DFT results

Mo(110), with half a layer of O in threefold hollows (2×1), surface Mo atom (bonded to O and 10 Mo, and to F of the adsorbate; 1.1 Å below the adsorbate-free surface's top heavy atom; one of 3 alike) beside intact adsorbed hexafluorobutadiene, coverage 0.89 per nm² / RPBE ΔSCF on r²SCAN+rVV10 geometries (remark: its lab check passed, but had no case like this; a bond of the surface opens) / core-level Mo 3d5/2 binding energy (from the Fermi level, calibrated to one measured line): 228.10 eV / core-level Mo 3d5/2 binding-energy shift (relative to the substrate's own line): 0.20 eV